Calculated properties

Crystal	Symmetry	Case	experiment	Method	Remark	Highest zone-center phonon frequency [cm-1]
C10H18Br2N4S2Sn	P-1	at a pressure of 6 GPa	-	rVV10	doubtful: the cell's symmetry or starting geometry may have kept it from a lower structure; without LO-TO splitting	3310
PtZr2S3Se3	R3	-	-	MACE-MPA-0+D3(BJ) (machine-learned potential)	without LO-TO splitting	285
intermetallic YHfNi2	P4/mmm	-	-	MACE-MPA-0 (machine-learned potential)	without LO-TO splitting	162
Nb2CoIrPd8	P-4m2	-	-	SevenNet-l3i5 (machine-learned potential)	without LO-TO splitting	421
Zn2InPN4	I-4	-	-	DFT-PBEsol	without LO-TO splitting	847
intermetallic Ni2Pd5	C2/m	-	-	EAM (force field)	without LO-TO splitting	220
C20H10N2	P-1	at a pressure of 4 GPa	-	r2SCAN+D3(BJ)	without LO-TO splitting	3268
Ni5Ag2Sn	I4/mmm	-	-	SevenNet-0 (machine-learned potential)	without LO-TO splitting	225
RaSb2O6	P-31m	-	-	DFT-PBEsol	without LO-TO splitting	642
Zr5In2N3 (zirconium indium nitride)	R-3m	-	-	PET-OMat-S (machine-learned potential)	without LO-TO splitting	500
CoPdSi	P63/mmc	-	-	SevenNet-l3i5 (machine-learned potential)	without LO-TO splitting	358
Cu2Cd2SSe3	Cmmm	-	-	PET-MAD-S 1.6 (machine-learned potential)	without LO-TO splitting	298
CsNa2PSe4	I-42m	-	-	DFT-PBEsol	without LO-TO splitting	417
Ba5Sb2OSe	P4/mmm	-	-	MACE-MPA-0 (machine-learned potential)	without LO-TO splitting	191
Lu6AsS4	Cmcm	-	-	DFT-PBEsol	without LO-TO splitting	344
cubic antiperovskite Ba3SnO	-	uniaxial [001] strain of +1.5%	-	WC	without LO-TO splitting	190
intermetallic Mn2Co3Au3	Pmmm	-	-	DFT-PBEsol	without LO-TO splitting	242
S	I4/mmm	at a pressure of 2 GPa	S (orthorhombic (rhombic), Fddd) at ambient pressure: highest zone-centre phonon = 473 cm⁻¹ (polycrystal, 300 K, Raman-active Ag internal mode, Raman scattering)	rVV10	without LO-TO splitting	705
intermetallic NaMg5	P6/mmm	-	-	DFT-r2SCAN	without LO-TO splitting	312
C3H20Cl2N2O5Pt	P-1	at 2 GPa	-	MACE-MPA-0+D3(BJ) (machine-learned potential)	without LO-TO splitting	3684
Mg2Cd3SSe4	Imm2	-	-	PET-MAD-S 1.6+D3(BJ) (machine-learned potential)	without LO-TO splitting	317
intermetallic Ag4CuIn5	P3m1	-	-	PET-OMat-S (machine-learned potential)	without LO-TO splitting	171
In5Ga3As8 (indium gallium arsenide)	C2/m	-	-	SevenNet-0 (machine-learned potential)	without LO-TO splitting	145
AgCo2GaTe4 (silver cobalt gallium telluride)	I-42m	-	-	SevenNet-0 (machine-learned potential)	not the ground state; without LO-TO splitting	217
C4H12F4O2S2Sn2	P-1	at a pressure of 1.5 GPa	-	rVV10	without LO-TO splitting	3098
SrMgZnSi2 (strontium magnesium zinc silicide)	P4_2/mmc	-	-	PET-OMat-S (machine-learned potential)	without LO-TO splitting	380
C6H2Br2N2O	P2_12_12_1	at a pressure of 2 GPa	-	PET-OMat-S+D3(BJ) (machine-learned potential)	without LO-TO splitting	3179
Mg3Nb2Se8 (magnesium niobium selenide)	C2/m	-	-	SevenNet-l3i5 (machine-learned potential)	without LO-TO splitting	302
tetragonal Y2Ge2O7	-	-	-	DFT-PBEsol	without LO-TO splitting	857
Sn2GeS3	C2/c	-	-	SevenNet-0 (machine-learned potential)	without LO-TO splitting	252
SnGe5SeTe5	Pm	-	-	PET-OMat-S (machine-learned potential)	without LO-TO splitting	173
Cs2PdNiH6 (cesium palladium nickel hydride)	P-3m1	-	-	MACE-MPA-0 (machine-learned potential)	without LO-TO splitting	1352